At the HISS level, interstitial Pt in 4H-SiC (space group P63mc) (net spin 0 μB at charge 0 and 1 μB at charge -1) (remark: such values missed their lab check) shows a vertical optical ionization energy, electron to the conduction band, initial charge state -1 of 1.36 eV and a photon energy of vertical emission on hole capture at charge -1, if radiative of 2.32 eV.

According to detailed balance with unit sticking on r²SCAN+rVV10//rev-vdW-DF2, HCN adsorbed on the Al-terminated RuAl(100) surface (remark: the same calculation in rev-vdW-DF2 missed its lab check on binding energies) has a log₁₀ of the desorption rate coefficient in s⁻¹ at 200 °C of 0.3, a log₁₀ of the desorption rate coefficient in s⁻¹ at 300 °C of 3.3 and a log₁₀ of the desorption rate coefficient in s⁻¹ at 400 °C of 5.3.

At the transition-state theory on r²SCAN+rVV10 level, the reaction Si-O + H2O → Si-OH + H-O of one molecule with one Si-O bond in amorphous Al2SiO5 (at one 1.57 Å bond picked for a low transition state, with the attacked Si bonded to 4 O, and the leaving O to 1 Si and 1 Al at an angle of 147° to the bond) (remark: not checked against measurements; a learned potential made the glass; other bonds change too; includes the molecule's move from another atom, where it may react more easily; the attacked bond doesn't fully break; no tunnelling or back reaction) shows a log₁₀(k0/s⁻¹) at 25 °C, with the zero-point term absorbed into the prefactor k0 of 13.2, a log₁₀(k0/s⁻¹) at 400 °C, with the zero-point term absorbed into the prefactor k0 of 13.1 and a log₁₀(k0/s⁻¹) at 900 °C, with the zero-point term absorbed into the prefactor k0 of 13.1.

At the ωB97X-D3(BJ) level, gaseous ZrH2Cl⁺ (singlet, cation of: chlorodihydridozirconium) shows a q_Hirshfeld(Zr) of 1.18 e, a Hirshfeld charge on each H atom of -0.10 e and a q_Hirshfeld(Cl) of 0.02 e.

According to ωB97M-V//ωB97X-D3(BJ), the gas-phase dissociation InCl2(OEt)⁻ → InCl(OEt)⁻ + Cl (remark: not checked against measurements) has a ΔE_diss(0 K) of 2.86 eV.

According to HSE06 (relaxed in HSE06), the O-site N dopant in amorphous InGaZnO (In/Ga/Zn = 2/3/1) (at an O site originally bonded to Ga at 1.91 Å, Zn at 1.95 Å, Zn at 1.98 Å, In at 2.20 Å) (remark: a learned potential made the glass; not checked against measurements, and a related check on crystals missed; one site in one model; includes a lasting rearrangement of the glass) has an effective two-electron correlation energy (U_eff) of -0.68 eV.

According to harmonic transition-state theory on optB88-vdW//rev-vdW-DF2, the reaction Al(CH3CH(CH2)CH3)3I* + TiI3* → Al(CH3CH(CH2)CH3)2I* + Ti(CH3CH(CH2)CH3)I3* on Al-terminated γ-TiAl(110) (remark: the same calculation in rev-vdW-DF2 missed its lab check on barriers) has a log₁₀(k1/s⁻¹), forward step, per site with θ = 1 for each adsorbed reactant, T = 200 °C of -0.2, a log₁₀(k1/s⁻¹), forward step, per site with θ = 1 for each adsorbed reactant, T = 300 °C of 1.9, a log₁₀(k1/s⁻¹), forward step, per site with θ = 1 for each adsorbed reactant, T = 400 °C of 3.4 and a log10 of the reverse rate constant in s⁻¹ at 300 °C, per site at unit coverages of 1.5.

According to r²SCAN+rVV10, wurtzite AlN doped with 16.7% B on the cation sites ((0001) film at +1% biaxial strain, one quasi-random Al40B8N48 cell, single domain) (remark: not checked against measurements) has an e33 of 1.51 C/m2, an e31 of -0.40 C/m2, an e15 of 0.01 C/m2 and an e31,eff of a substrate-clamped thin film of -0.87 C/m2.

According to PBE0-D3(BJ), the gas-phase reaction B(SiH3)3 → B(SiH3)2 + SiH3 (remark: not checked against measurements) has a bond strength as the dissociation enthalpy at T = 298 K of 332.9 kJ/mol and a molar reaction entropy Δ_rS_m at 298 K and 1 bar of 154 J/(mol K).

According to HSE06 hybrid DFT, a vacancy of Ge in rutile GeO2 (space group P42/mnm) (charge 0, spin 1, about Cs symmetry, nucleus: O with 1 O at 1.23 Å, part of the defect and with the most spin) (remark: a lower, rearranged state exists; the state is in doubt; the ground state is unsure) has a ¹⁷O isotropic hyperfine coupling constant of -56.6 MHz, an electron–nuclear dipolar coupling constant T for ¹⁷O (A∥ = A_iso + 2T) of 58.3 MHz, an eQV_zz/h at the ¹⁷O nucleus of -7.66 MHz, an asymmetry parameter η of 0.45, a spin-up minus spin-down electron count in the atom's Voronoi cell of 1.208 electrons and a l = 0 projected spin population in the atom's PAW sphere of 0.020 electrons.

According to RPA@r²SCAN on r²SCAN+rVV10 geometries, AlN in the B4 (wurtzite) structure ((0001) film at -2% biaxial strain, uniform polarization reversal through the layered hexagonal structure) (remark: not checked against measurements) has a ΔEsw (switching barrier) of 605.1 meV per formula unit.

According to PBE0-D3(BJ), the gas-phase reaction IrCp(CO)(NH3) → IrCp(NH3) + CO (remark: not checked against measurements) has a bond strength as the dissociation enthalpy at T = 298 K of 291.7 kJ/mol and a molar reaction entropy Δ_rS_m at 298 K and 1 bar of 175 J/(mol K).

According to RPBE//rev-vdW-DF2, W(110) with adsorbed BH₂OH (remark: the same calculation in rev-vdW-DF2 missed its lab check on binding energies) has an adsorption free energy in the harmonic approximation at 200 °C and 10 Pa of -0.36 eV, an adsorption free energy in the harmonic approximation at 300 °C and 10 Pa of -0.09 eV and an adsorption free energy in the harmonic approximation at 400 °C and 10 Pa of 0.18 eV.

According to r²SCAN with HSE06 band edges, Zn replacing Ga (ZnGa) in monoclinic Ga₂O₃ (on the 4i site with 4 O neighbours at a mean 1.85 Å, in the growth that favours it most, with chemical potentials relative to the elements of -2.56 eV for Zn and -3.57 eV for Ga) (remark: not checked against measurements) has a ΔEf(q = -1) with the Fermi energy at the VBM of 3.56 eV and a midgap formation energy of 1.46 eV.

According to rev-vdW-DF2, In-substituted tetragonal WSi₂(112) (Si-terminated, one Si → In, site depth 2.5 Å) (remark: this method missed its lab check on pure metals; metastable, as a structure with a displaced host atom lies over 1 eV lower) has a reaction energy of In-for-Si substitution by InH₃ gas, with 3/2 H₂(g) and solid Si as by-products of 0.49 eV and an E_segr from a like site at 4.4 Å depth to this site (negative if exothermic) of 0.26 eV.

According to ωB97X-D3(BJ), gaseous C3F8⁺ (doublet, cation of: octafluoropropane) has a zero-point vibrational energy (ZPVE) of 1.111 eV.

According to rev-vdW-DF2, the reaction H2* + Cl* → HCl* + H* on Ru/Si-terminated CsCl-type RuSi(110) (remark: not checked against measurements) has an energy of reaction with all species adsorbed separately of 0.63 eV.

According to r2SCAN meta-GGA, a Zn atom (bonded to 4 O; 3.22 Å from the defect) at an O vacancy holding two H (charge +2; as one H on metal and a hydroxyl; the missing O was bonded to 2 In and 1 Ga; nearest metals Ga at 1.8 Å, In at 2.2 Å, In at 2.4 Å, Ga at 3.4 Å and Zn at 3.5 Å) in amorphous InGaZnO_x (In/Ga/Zn molar ratio 3/1/2) (remark: not checked against measurements; a learned potential made the glass; without the cell's charged background, about 0.2 eV higher per unit of positive charge; with the core hole its sign may differ) has an initial-state Zn 1s core-level binding energy shift relative to the Zn average in the defect-free film of 0.37 eV and an initial-state ΔBE(Zn 1s) vs. the same atom without the defect of 0.11 eV.

According to LC-ωPBE-D3(BJ)/SMD//B3LYP-D4, the aqueous reaction Si(CH3)3(NHSi(NH2)3) + H2O → Si(CH3)3(NH2) + Si(OH)(NH2)3 (undissociated molecules at 1 mol/L in pure water, no explicit solvent) (remark: checked against only a few measurements) has a ΔG_rxn at 25 °C of -37.1 kJ/mol.

According to ωB97M-V//ωB97X-D3(BJ), gaseous AlH(nPr) (name: hydrido(propyl)aluminium) (remark: not checked against measurements) has a vertical ionization potential of 7.02 eV, an EA (vertical) of 0.63 eV, an adiabatic electron affinity EA_ad of 1.05 eV and a VDE (anion) of 1.30 eV.

At the HSE06 hybrid DFT level, interstitial H in amorphous In-Ga-Zn oxide (In:Ga:Zn = 5:1:6) (162-atom sample no. 7, Fermi level at the conduction band minimum, against ½H2) (remark: a learned potential made the glass; not checked against measurements; includes a lasting rearrangement of the glass) shows a minimum E_form over sites (q = -1, hydroxyl next to 2 trapped electrons) of -0.16 eV.

At the optB86b-vdW on r²SCAN geometries level, dissolved Pd in TiN (space group Fm-3m) (rich limits set by the pure elements or spontaneous vacancies, ignoring other compounds) (remark: not checked against measurements) shows a Q_int (equilibrium, Ti-rich, from the most stable site) of 6.76 eV and a Q_int (equilibrium, N-rich, from the most stable site) of 7.83 eV.

At the HSE06 hybrid DFT level, O vacancy near the amorphous SiO₂/amorphous InGaZnO₄ interface (model 2) (3.4 Å into the amorphous InGaZnO4 from interface 2, at a site bonded to 1 Ga + 1 In + 1 Zn) (remark: one site in one model; includes a wider rearrangement of the stack; a lower structure may be missing; this method missed its lab check) shows a Hubbard U of the defect level, U_eff, with q = +1 as the middle charge state of -0.39 eV.

According to harmonic transition-state theory on rev-vdW-DF2, splitting of chemisorbed HCl into chlorine and hydrogen adatoms on Mo(110) pre-covered by chlorine at 8.9 atoms/nm² (1.12 nm² cell) (remark: this method missed its lab check on clean surfaces' barriers; the layer rearranges into a higher form than its reference, and a lower one may exist; the barrier may be too high, as the path starts above the reactants' lowest state) has a log10 of the reverse rate constant in s⁻¹ at 300 °C, per site at unit coverages of 2.6.